According to DFT-HSE06, FrBiBr6 (space group R-3) has a theoretical minimum direct energy gap of 1.361 eV. At the DFT-HSE06 level, Sr2SiF8 (space group C2/m) shows a theoretical minimum direct energy gap of 8.927 eV. According to DFT-r2SCAN, K2BeGeCl6 (space group R3) has a theoretical minimum direct energy gap of 4.688 eV. At the DFT-HSE06 level, fluorite calcium difluoride shows a theoretical minimum direct energy gap of 9.673 eV. When it is measured, the smallest direct gap is 11.7 eV (fluorite, single crystal, Γ15-Γ1 interband transition, above exciton peak, reflection spectra).